We ran HSE06 + SOC on tetragonal Ba$_{5}$Sb$_{2}$OSe (P4/mmm) and found that its undoped electrical conductivity over relaxation time at 600 K is 0.00034 ×10¹⁸ per Ω m s and its undoped electrical conductivity over relaxation time at 900 K is 0.012 ×10¹⁸ per Ω m s. When tetragonal RuHfInO$_{6}$ (P4$_{2}$nm) is calculated with r2SCAN + SOC, the MCA constant is -1.50 MJ/m³ and the E$_{MCA}$ is -1.0 meV per magnetic atom. We ran r2SCAN on monoclinic AuPdBi$_{2}$O$_{6}$ (P2$_{1}$/c) and found that its magnitude of the Au quadrupole coupling constant is 161 MHz and its max. NQR freq. (Au) is 89.9 MHz. We ran r2SCAN + SOC on tetragonal InRh$_{4}$Fe$_{3}$ (P4/mmm) and found that its m$_{L}$(Rh) with spins along the c direction is 0.053 μ_B and its orbital contribution to the Rh magnetic moment with spins oriented along the a axis is 0.051 μ_B. When tetragonal In$_{3}$Pt$_{12}$Hf (P4/mmm) is calculated with r2SCAN, the zz component of the Hf electric-field-gradient tensor in its principal axis system is -2.23 ×10²¹ V/m², the magnitude of the Hf quadrupole coupling constant is 181 MHz and the max. NQR freq. (Hf) is 38.9 MHz. We ran r2SCAN + SOC on rhombohedral Ni$_{9}$ZrMg$_{2}$ (R$\bar{3}$m) and found that its MCA constant is -0.45 MJ/m³ and its E$_{MCA}$ is -0.047 meV per magnetic atom. We ran r2SCAN on monoclinic IrGeAs (P2$_{1}$/c) and found that its zz component of the Ir electric-field-gradient tensor in its principal axis system is 33.7 ×10²¹ V/m², its EFG asymmetry parameter η at the Ir site is 0.66, its magnitude of the Ir quadrupole coupling constant is 665 MHz and its max. NQR freq. (Ir) is 356 MHz. When V on Y's site in scheelite-type YVO4 (I41/a) is calculated with r2SCAN with HSE06 band edges, the zero-phonon line for hole capture in charge state 0 is 2.28 eV, the Franck–Condon relaxation energy on hole trapping by the 0 charge state is 1.08 eV, the average phonon energy ⟨ħω⟩ for hole trapping at a defect of charge 0 is 52 meV, the classical barrier ΔE$_{b}$ for non-radiative hole capture in the 0 charge state is 0.33 eV, the PL peak position for radiative hole capture by the 0 charge state is 1.20 eV and the photoluminescence linewidth at 300 K for recombination of a valence-band hole with the defect in charge state 0 is 0.64 eV. We ran r2SCAN+U+rVV10 on monoclinic AuCuF$_{5}$ (C2/c) and found that its zz component of the Au electric-field-gradient tensor in its principal axis system is -26.6 ×10²¹ V/m² and its EFG asymmetry parameter η at the Au site is 0.29. We ran HSE06 on Cr on Mg's site in amorphous MgAl2O4 (remark: this method failed its lab check; a learned potential made the glass; often metastable) and found that its standard deviation over sites of the +3/+2 transition level above the valence band edge is 0.65 eV and its standard deviation over sites of the 0/-1 transition level above the valence band edge is 0.26 eV. We ran HSE06 + SOC on alpha-GeTe and found that its a-axis Seebeck coefficient α$_{a}$ (undoped, T = 300 K) is 244 μV K⁻¹, its a-axis Seebeck coefficient α$_{a}$ (undoped, T = 600 K) is 137 μV K⁻¹, its a-axis Seebeck coefficient α$_{a}$ (undoped, T = 900 K) is 68 μV K⁻¹, its Seebeck tensor component S$_{cc}$ at 300 K without doping is -500 μV K⁻¹, its Seebeck tensor component S$_{cc}$ at 600 K without doping is -256 μV K⁻¹ and its Seebeck tensor component S$_{cc}$ at 900 K without doping is -183 μV K⁻¹. When the Si-vacancy pair (Si$_\text{Al}$–V$_\text{O}$) in theta-Al$_{2}$O$_{3}$ is calculated with r2SCAN (remark: some electrons of Si_Al–v_O(-4) may be the host's own; Si_Al–v_O(-4) may not be converged), the charge-state transition level (−1/−4) referenced to the VBM is 5.61 eV. When tetragonal Bi$_{4}$PtPd (P4/mmm) is calculated with r2SCAN+rVV10, the zz component of the Pt electric-field-gradient tensor in its principal axis system is 1.46 ×10²¹ V/m² and the EFG asymmetry parameter η at the Pt site is 0.00. When tetragonal Ca$_{3}$Ge$_{2}$ (P4/mbm) is calculated with r2SCAN, the ρ × λ (worst axis) is 102 ×10⁻¹⁶ Ω m². We ran r2SCAN on tetragonal Au$_{2}$Pd$_{9}$Fe (P4/mmm) and found that its zz component of the Au electric-field-gradient tensor in its principal axis system is 1.69 ×10²¹ V/m², its EFG asymmetry parameter η at the Au site is 0.00, its magnitude of the Au quadrupole coupling constant is 22.3 MHz and its max. NQR freq. (Au) is 11.1 MHz. We ran r2SCAN with HSE06 band edges on Al on Ge's site in Al4GeO8 (C2/m) (in the growth that favours it most) (remark: further charges may be stable) and found that its midgap formation energy is 0.04 eV.